formula, space group, theory, magnetization M [Bohr magnetons per atom]
Na4LiF5, P3m1, r²SCAN+U, 0.00